DFT results

When rs-CaO (16-f.u. supercell, 1 Ca replaced with Sr) (stress-free, space group Im-3m, pseudocubic axes a ≤ b ≤ c, single domain at 0 K and fixed strain) is calculated with PBEsol (remark: the same calculation in r2SCAN+rVV10 missed its lab check), the average total (electronic + ionic) dielectric constant is 16.4, the static dielectric constant ε0 in the a direction is 16.4, the static dielectric tensor component εbb is 16.4 and the static permittivity εc is 16.4.

We ran r2SCAN on monoclinic (P21/c) Hf0.5Zr0.5O2 with Ti on 12.5% of the cation sites (clamped to the polar phase's (001) plane at -2% biaxial strain, in its own lowest orientation, one quasi-random Hf14Zr14Ti4O64 cell) (remark: not checked against measurements) and found that its average clamped static dielectric constant is 20.4, its static permittivity normal to the film at fixed strain, with its long axis along the film's normal and its twofold axis in the film's plane is 16.6, its direction-averaged optical permittivity is 4.98, its smallest principal value of εr^S (static) is 16.0, its intermediate principal value of the clamped static dielectric tensor is 22.4 and its maximum principal value of the clamped static dielectric tensor (constant strain) is 22.9.

We ran LDA on Hf0.5Zr0.5O2 in the tetragonal P42/nmc phase with 12.5% scandium and 6.25% molybdenum substitution on the cation sublattice (zero pressure, one Hf13Zr13Sc4Mo2O64 SQS) (remark: the same calculation in r2SCAN+rVV10 missed its lab check) and found that its average clamped static dielectric constant is 36.3, its smallest principal value of εr^S (static) is 24.0, its intermediate principal value of the clamped static dielectric tensor is 39.5 and its maximum principal value of the clamped static dielectric tensor (constant strain) is 45.3.

When the P21/c monoclinic phase of HfO2 with Nd dopants at 6.25% of cation sites and charge-neutralizing O vacancies at 1.56% of sites (0% biaxial strain relative to the polar phase's (001) plane, lowest-energy orientation for this phase, one Hf30Nd2O63 SQS cell) is calculated with r2SCAN (remark: not checked against measurements), the average clamped static dielectric constant is 18.1, the static permittivity normal to the film at fixed strain, with its long axis along the film's normal and its twofold axis in the film's plane is 15.5, the direction-averaged optical permittivity is 4.55, the smallest principal value of εr^S (static) is 15.2, the intermediate principal value of the clamped static dielectric tensor is 19.5 and the maximum principal value of the clamped static dielectric tensor (constant strain) is 19.8.

We ran PBEsol on perovskite-structured NaTaO3 ((001) orientation, film under +2% biaxial strain, in Cm, with pseudocubic a ≤ b, single domain, 0 K, constant-strain (clamped)) (remark: the same calculation in r2SCAN+rVV10 missed its lab check; a very soft mode makes the permittivity uncertain normal to the film; the cell is polar, so this may be a frozen ferroelectric's response; the soft mode is very sensitive to the pseudopotentials) and found that its average total (electronic + ionic) dielectric constant is 237, its static relative permittivity along the film normal is 83.7, its static dielectric constant ε0 in the a direction is 164, its static dielectric tensor component εbb is 463 and its static permittivity εc is 83.7.

When rs-MgO (16-f.u. supercell, 8 Mg replaced with Be) (most stable ordering found, relaxed to zero stress, space group I41/a, pc axes ordered a ≤ b ≤ c, single domain at 0 K, clamped lattice) is calculated with PBEsol (remark: the same calculation in r2SCAN+rVV10 missed its lab check; the rock-salt cell is probably only metastable; the rock-salt cell is far from its ideal form; r2SCAN+rVV10 misses the rise in permittivity seen in real (Be,Mg)O films), the average total (electronic + ionic) dielectric constant is 8.65, the static dielectric constant ε0 in the a direction is 8.29, the static dielectric tensor component εbb is 8.83 and the static permittivity εc is 8.83.

When anatase TiO2 with 1 Sc for Ti and 1 interstitial Li in 16 formula units (lowest arrangement found, stress-free, space group Pmm2, the ideal anatase cell's axes a ≤ b, single domain at 0 K and fixed strain) is calculated with PBEsol (remark: the same calculation in r2SCAN+rVV10 missed its lab check), the average total (electronic + ionic) dielectric constant is 77.3, the static dielectric constant ε0 in the a direction is 113, the static dielectric tensor component εbb is 91.2 and the static permittivity εc is 28.1.

We ran r2SCAN+rVV10 with PBEsol's Born charges and ε∞ on a perovskite SrZrO3 supercell of 8 formula units with 2 Sr replaced by Nd and another 1 Sr removed (lowest-energy configuration found, zero stress, space group Pm, pseudocubic axes a ≤ b ≤ c, single-domain response at 0 K and constant strain) (remark: this method missed its lab check) and found that its average total (electronic + ionic) dielectric constant is 29.1, its static dielectric constant ε0 in the a direction is 31.5, its static dielectric tensor component εbb is 28.6 and its static permittivity εc is 27.2.

When Al- and H-doped o-Hf0.5Zr0.5O2 (Pca2₁), Al on 6.25% of cation sites and H on 3.12% of anion sites (zero pressure, one Hf15Zr15Al2O62H2 SQS) is calculated with PBEsol, the average clamped static dielectric constant is 24.5, the static k value along the long a-axis at fixed strain is 20.7, the static dielectric constant along b at fixed strain is 26.4 and the εc at fixed strain (static, polar axis) is 26.5.

When polar orthorhombic (space group No. 29) HfO2 co-substituted with Al (3.12% of cation sites) and Y (3.12% of cation sites) plus compensating O-site vacancies (1.56% of O sites) (zero pressure, one Hf30AlYO63 SQS) is calculated with r2SCAN+rVV10, the average clamped static dielectric constant is 21.0, the static k value along the long a-axis at fixed strain is 18.2, the static dielectric constant along b at fixed strain is 22.6 and the εc at fixed strain (static, polar axis) is 22.2.

We ran HSE06 on HfO2 in the tetragonal P42/nmc phase with 6.25% yttrium and 6.25% phosphorus substitution on the cation sublattice (zero pressure, one Hf28Y2P2O64 SQS) (remark: the same calculation in r2SCAN+rVV10 missed its lab check; the tetragonal cell is distorted, and is tetragonal only on average) and found that its average clamped static dielectric constant is 29.5, its smallest principal value of εr^S (static) is 22.4, its intermediate principal value of the clamped static dielectric tensor is 31.6 and its maximum principal value of the clamped static dielectric tensor (constant strain) is 34.7.

When anatase TiO2:Pb,Ta (1 Pb and 2 Ta at Ti sites, 16-formula-unit cell) (stress-free P1 cell, most stable atomic arrangement found, axes from the ideal anatase lattice (a ≤ b), evaluated for a single domain at 0 K with strain clamped) is calculated with LDA (remark: the same calculation in r2SCAN+rVV10 missed its lab check; the cell is polar, so this may be a frozen ferroelectric's response; the gap is narrow, which makes responses unsure), the average total (electronic + ionic) dielectric constant is 35.2, the static dielectric constant ε0 in the a direction is 38.2, the static dielectric tensor component εbb is 44.9 and the static permittivity εc is 22.4.

We ran r2SCAN+rVV10 on ZrO2 in the tetragonal P42/nmc phase with 6.25% zinc and 6.25% tungsten substitution on the cation sublattice (zero pressure, one Zr28Zn2W2O64 SQS) (remark: this method missed its lab check; the tetragonal cell is distorted, and is tetragonal only on average) and found that its average clamped static dielectric constant is 52.5, its smallest principal value of εr^S (static) is 19.6, its intermediate principal value of the clamped static dielectric tensor is 59.5 and its maximum principal value of the clamped static dielectric tensor (constant strain) is 78.3.

When yttrium and chlorine co-doped monoclinic ZrO2 (P21/c) with cation-site and anion-site dopant fractions of 3.12% and 1.56% respectively (zero pressure, one Zr31YO63Cl SQS) is calculated with PBEsol, the average clamped static dielectric constant is 21.0, the smallest principal value of εr^S (static) is 17.3, the intermediate principal value of the clamped static dielectric tensor is 21.7 and the maximum principal value of the clamped static dielectric tensor (constant strain) is 24.0.

We ran r2SCAN+rVV10 on Hf0.5Zr0.5O2 in the tetragonal P42/nmc phase with 6.25% germanium and 6.25% cerium substitution on the cation sublattice (zero pressure, one Hf14Zr14Ge2Ce2O64 SQS) (remark: this method missed its lab check; functionals disagree widely) and found that its average clamped static dielectric constant is 32.4, its smallest principal value of εr^S (static) is 27.6, its intermediate principal value of the clamped static dielectric tensor is 31.5 and its maximum principal value of the clamped static dielectric tensor (constant strain) is 38.0.

When Ho-doped polar orthorhombic HfO2 (Pca2₁) with Ho on 12.5% of cation sites and charge-compensating vacancies on 3.12% of O sites (zero pressure, one Hf28Ho4O62 SQS) is calculated with r2SCAN, the average clamped static dielectric constant is 22.2, the static k value along the long a-axis at fixed strain is 19.4, the static dielectric constant along b at fixed strain is 22.8 and the εc at fixed strain (static, polar axis) is 24.4.